r²SCAN with semicore states gives a Ga atom (bonded to 4 O at 1.82 to 1.89 Å) (the lower in coupling of 2 such) in amorphous mixed oxide of indium, gallium and zinc in the atomic proportions 1:4:1 (defect-free quenched configuration #3) (remark: such values missed their lab check; a learned potential made the glass) a quadrupole coupling C_Q of ⁷¹Ga of -19.5 MHz.
r²SCAN+rVV10 predicts that a free-standing ZrO$_2$ slab (parent phase: monoclinic P21/c, orientation: (001), cation layers: 6) (2×1, no adsorbates, 2 Y_Zr + 1 V_O / 54 Å², dopants mid-film) (remark: not checked against measurements; the doped film is only metastable; the k-mesh can miss a band edge) has an ionisation energy (face with the higher vacuum level) of 8.15 eV, an ionisation energy (face with the lower vacuum level) of 8.09 eV, an electron affinity (face with the higher vacuum level) of 4.16 eV, an electron affinity (face with the lower vacuum level) of 4.11 eV and a calculated band gap (counting any surface states) of 3.98 eV.
r²SCAN+rVV10 gives Gd-doped polar orthorhombic HfO$_2$ (Pca2₁) with Gd on 6.25% of cation sites and charge-compensating vacancies on 1.56% of O sites ((001) film, biaxial strain ε = -1%, one Hf$_{30}$Gd$_2$O$_{63}$ quasirandom cell, lowest-lying unconstrained +P to −P path found, 32 f.u.) (remark: not checked against measurements; the path passes a structure below both polar states) a switching barrier of 32.6 meV per formula unit.
HISS predicts that a Si dangling bond (backed by three O) with added O near the interface of SiO2 on Si0.75Ge0.25(001) strained to Si (d$_{int}$ = 3.6 Å (in a-SiO$_2$, from interface #2)) (remark: one site in one model; the site was built around H, so may be tight; a lower structure may be missing; the passivant also bonds to other atoms; not checked against measurements) has a passivation reaction energy (negative if exothermic) exchanging atoms with O2 molecules (Fermi level at mid-gap of Si0.75Ge0.25) of -3.28 eV and a passivation reaction energy (negative if exothermic) from H2O, releasing H2 (Fermi level at mid-gap of Si0.75Ge0.25) of -0.52 eV.
DFT-r2SCAN gives a Zn atom (with a share of the trapped electrons; neighbours O at 1.96, 1.96 and 1.97 Å; H at 1.61 Å; nearest metal Zn at 2.83 Å; 1.61 Å from the defect) at an O vacancy holding one H (charge -1; as H on metal; the missing O was bonded to 2 In and 2 Zn; nearest metals Zn at 1.5 Å, In at 1.7 Å, Zn at 2.1 Å, In at 2.5 Å and In at 3.5 Å) in amorphous In-Ga-Zn oxide (In:Ga:Zn = 2:1:3) (remark: not checked against measurements; a learned potential made the glass; it may ionize in a larger cell; metals trap two of the electrons, and in HSE06 such forms are almost never as stable as charge +1; without the cell's charged background, about 0.2 eV higher per unit of positive charge; with the core hole its sign may differ) an initial-state Zn 1s binding-energy shift (relative to its element's mean in the defect-free film) of 0.22 eV and an initial-state Zn 1s binding-energy shift (relative to the same atom without the defect) of 0.32 eV.
DD-r²SCAN + one-dimensional multiphonon theory with HSE06 coupling predicts that a Ca–Cd defect pair (Ca$_{Ga}$–Cd$_{Ga}$) in gallium nitride (GaN) (total magnetic moment 0 μB for q = 0 and 1 μB for q = -1) (remark: the spin is unsure; may be a broken-symmetry spin state; from an extrapolated curve; near or past the s-wave limit, so it only shows fast capture; such values missed their lab check badly, and real capture can be far faster) has a direct multiphonon capture cross-section at 300 K (hole capture at charge -1) of 3.8e-13 cm².
r²SCAN ΔSCF on r²SCAN+rVV10 geometries predicts that a Cl atom (bonded to Al, and to Hf of the surface) of intact adsorbed AlMeCl2 on non-crystalline HfO$_2$ carrying 6.7 OH per nm² of surface (areal coverage of 0.84 per square nanometer) (remark: not checked against measurements; one small patch, and a learned potential made the glass; partly dissociated, with a bond stretched by over 18%) has a core-level Cl 2p3/2 binding-energy shift (relative to Cl bonded to Al in gaseous AlMeCl2) of -3.39 eV, an initial-state part of the Cl 2p3/2 shift (relative to Cl bonded to Al in gaseous AlMeCl2) of -1.84 eV and a final-state (screening) part of the Cl 2p3/2 shift (relative to Cl bonded to Al in gaseous AlMeCl2) of -1.55 eV.
DFT-PBEsol gives orthorhombic Pca2₁ ZrO$_2$ ((101) film, biaxial strain ε = 0%, uniform switching, spacer layer becoming polar and polar layer becoming spacer) (remark: the same calculation in r2SCAN+rVV10 missed its lab check; another path to the same state is lower; real films switch at far lower fields) an intrinsic coercive field from the path's steepest slope (forward) of 12.9 MV/cm and an intrinsic coercive field from the path's steepest slope (backward) of 12.8 MV/cm.
DFT-r2SCAN gives a Si vacancy near the interface of HfO2 on Si(001) (3.1 Å into the Si from interface 1, the upper (001) face of Si against HfO2) (remark: one site in one model; includes a wider rearrangement of the stack; the carrier is trapped on other atoms nearby; its rebonding leaves an atom further out short of a bond; the same calculation in HSE06 missed its lab check) a transition level above valence band of Si (+2/+1) of 0.38 eV.
r²SCAN on r²SCAN+rVV10 geometries gives a surface O atom (bonded to H and Si, and to Hf of the adsorbate; donating an H bond to O; level with the adsorbate-free surface's top heavy atom) beside the adsorbed product of the step O-HfCl3* + H → O-HfCl2* + HCl (earlier: HfCl4 binds at O-H and loses Cl as HCl) on α-cristobalite SiO2(101) with 4.9 single silanols per nm² (coverage 0.61 per nm²) (remark: the product may have lower forms) a Bader charge of O (ground state) of -1.50 e and a Bader charge of O (with the core hole, counting its charge) of -1.10 e.
HISS predicts that Si on C's site near the interface of nitrided SiO2 on the polar faces of 4H-SiC (6.4 Å into the 4H-SiC from interface 1, the Si face, (0001), of 4H-SiC against nitrided SiO2, at a site bonded to 4 Si) (remark: one site in one model; shallow levels aren't counted) has a stable charge with the Fermi level at the VBM of 4H-SiC of 1 e and a stable charge with the Fermi level at the CBM of 4H-SiC of 0.00 e.
r²SCAN+rVV10 predicts that the etch step (*Ge)(*Si)SiF2 + HF(g) + H2O(g) → (*Ge)SiF3 + *SiH + H2O(g) (HF breaking the Si-Si back bond, with H2O as the proton's relay; once the site has reacted with 1 HF) on Si0.5Ge0.5(100)-(2×1), with one H on each dimer atom (at the Si that starts bonded to F at 1.60, F at 1.61, Si at 2.35 and Ge at 2.39 Å, whose 2.35 Å bond breaks, 1.22 nm² cell) (remark: one random arrangement of the alloy) has a change in the cell's outward dipole (at the transition state, from the surface before the step) of 0.27 e Å, a Hirshfeld charge of the reacting F atom (at the transition state) of -0.20 e, a Hirshfeld charge of the reacting O atom (at the transition state) of -0.07 e and a change in the cell's outward dipole (after the step, with any gaseous product gone, from the surface before the step) of -0.07 e Å.
DFT-r2SCAN gives La/H co-substituted polar orthorhombic HfO$_2$, La at 6.25% of the cation sublattice and H at 3.12% of the anion sublattice (fully relaxed, one Hf$_{30}$La$_2$O$_{62}$H$_2$ SQS, uniform switching through the tetragonal P4_2/nmc structure) (remark: not checked against measurements; the tetragonal structure is distorted) a switching barrier of 81.4 meV per formula unit, an energy of the reversed state relative to the start, with the dopants left in place of 39.3 meV per formula unit and a spontaneous polarization (half the charge switched along c) of 46.7 μC/cm².
DFT-r2SCAN predicts that a Cu–Si defect pair (Cu$_{Ga}$–Si$_{Ga}$) in gallium arsenide (GaAs) (charge -1, Cs symmetry, local vibrational mode: the 2nd highest of 3) has an isotope shift of the harmonic wavenumber (³⁰Si in place of ²⁸Si at the defect's Si) of -9.9 cm-1.
DFT-r2SCAN predicts that an In atom (bonded to 5 O and 1 H; to 6 O without the defect; 2.23 Å from the defect) at an O vacancy holding one H (charge -1; as H on metal; the missing O was bonded to 4 In; nearest metals In at 2.0 Å, In at 2.2 Å, In at 2.4 Å, In at 2.6 Å and Ga at 3.4 Å) in amorphous indium-gallium oxide (2:1 In:Ga) (remark: such values missed their lab check, which had only other elements; a learned potential made the glass; it may ionize in a larger cell; metals trap two of the electrons, and in HSE06 such forms are almost never as stable as charge +1; includes a lasting rearrangement of the glass) has a quadrupole coupling C_Q of ¹¹⁵In of -326 MHz and a field-gradient asymmetry η of 0.47.
DFT-HSE06 gives Ag on Mg's site in MgO [Fm-3m] (charge 0, spin 1/2, about D4h symmetry, nucleus: Mg with 6 O at 2.09 to 2.13 Å, 2.99 Å from the atom with the most spin, mean of 8 alike) (remark: the isotropic part lacks core polarization) a principal ²⁵Mg hyperfine value (smallest in size) of 0.41 MHz, a principal ²⁵Mg hyperfine value (middle in size) of 0.67 MHz and a principal ²⁵Mg hyperfine value (largest in size) of 0.76 MHz.
PBE0-D3(BJ)//ωB97X-D3(BJ) gives the In(CH$_2$)(CH$_3$)$_2$ + CHF$_3$ abstraction channel of the gas-phase In(CH$_3$)$_3$ + CF$_3$ reaction a reaction enthalpy at 298 K of -18.0 kJ/mol.
HSE06-D3//r²SCAN+rVV10 gives NH2 adsorbed on AlN(0001), with OH on three in four of the top Al atoms and H2O on the rest (coverage 1.00 per nm², intact) (remark: not checked against measurements; the slab has an unscreened polarization field; the surface is metastable, as it has a lower form) an adsorption energy (negative if bound) of -0.43 eV.
DFT-r2SCAN predicts that an O atom (bonded to 2 Ga and 1 Zn; 2.88 Å from the defect) at an O vacancy (charge +2; the missing O was bonded to 1 Ga and 3 Zn; nearest metals Zn at 2.2 Å, Zn at 2.4 Å, Zn at 2.8 Å, Ga at 2.9 Å and Ga at 3.1 Å) in amorphous gallium-zinc oxide (1:5 Ga:Zn) (remark: such values missed their lab check; a learned potential made the glass; includes a lasting rearrangement of the glass) has a quadrupole coupling C_Q of ¹⁷O of 6.57 MHz and a field-gradient asymmetry η of 0.56.
RPBE on rescaled r²SCAN geometries predicts that F trapped at a vacancy of Zr in ZrSi2 [Cmcm] (remark: not checked against measurements) has a log10 of the vacancies per host atom needed to trap half of the F (100 °C) of -19.2, a log10 of the vacancies per host atom needed to trap half of the F (400 °C) of -11.0 and a log10 of the vacancies per host atom needed to trap half of the F (800 °C) of -7.2.
r²SCAN molecular dynamics gives one impact of a neutral 50 eV Ar atom on F- and NH-containing amorphous Si$_3$N$_4$ after atomic rearrangement (incident at 75° from the normal, on a line that passes 0.80 Å from H 0.7 Å above the top and 1.53 Å from N at the top, slab at 0 K, depths below the host's highest atom, negative above it) (remark: one trajectory, not a mean; a learned potential made the glass) a distance from the projectile to its nearest atom (at 27.3 fs) of 2.28 Å, a distance from the projectile to its nearest atom (at 31.9 fs) of 2.65 Å, a distance from the projectile to its nearest atom (at 41.2 fs) of 2.91 Å, a distance from the projectile to its nearest atom (at 54.8 fs) of 1.60 Å, a distance from the projectile to its nearest atom (at 67.2 fs) of 2.55 Å and a distance from the projectile to its nearest atom (at 78.4 fs) of 3.64 Å.
HISS + one-dimensional multiphonon theory with HSE06 coupling gives a Ge substitutional on La (Ge$_{La}$) in hexagonal lanthanum oxide [No. 164] (total magnetic moment 0 μB for q = +1 and 1 μB for q = 0) (remark: one charge is never the lowest (negative U); the carrier changes its orbital on the way; from an extrapolated curve; other routes probably dominate; such values missed their lab check badly, and real capture can be far faster) a direct multiphonon capture cross-section at 300 K (electron capture at charge +1) of 2.7e-17 cm².
LC-ωPBE-D3(BJ)/SMD//B3LYP-D4 with no outer waters gives the aqueous half-reaction [TiOF3(OH)]²⁻ + H⁺ + e⁻ ⇌ [TiF3(OH)2]²⁻ (remark: the same calculation in ωB97M-V/SMD missed its lab check; the method's mean absolute error on like measurements is 0.44 V) a standard reduction potential vs SHE of -0.58 V.
r²SCAN on r²SCAN+rVV10 geometries gives a C atom (in C9H21O3Ti; bonded to H, O and 2 C; C-O 1.44 Å, C-C 1.51 to 1.52 Å; one of 2 alike) of the adsorbed product of the step Ti(OiPr)4 → Ti(OiPr)3* + OiPr* on pristine (10$\bar{1}$0)-oriented slab of wurtzite-phase ZnO (areal coverage of 0.75 per square nanometer) (remark: the product may have lower forms) a Bader charge of C (ground state) of 0.50 e, a Bader charge of C (with the core hole, counting its charge) of -0.59 e, an adsorbate's gain of Bader electrons with the core hole (which overstates the charge transfer) of 0.19 and a range of the initial-state C 1s shifts over the like atoms (highest less lowest) of 0.20 eV.